Calculated properties

a mean-field microkinetic model on RPBE//rev-vdW-DF2 (worse than guessing on published processes) run on thermal Ru ALD (precursor: Ru(DMPD)2, reactant gas: O3, substrate: Ru(10-11)), doses: 10 Pa for 2 s then 100 Pa for 10 s, with 5 s purges, dmpd: 2,4-dimethylpentadienyl (remark: this model missed its lab check; the model has no sink for the precursor's carbon, so any that stays limits growth; saturation is unsure, as dense layers rebuild the surface; etching; that may be false, as this functional puts deposition too far uphill; etching may be this functional's error) finished: net Ru GPC at 400 °C = -0.51 atoms/nm²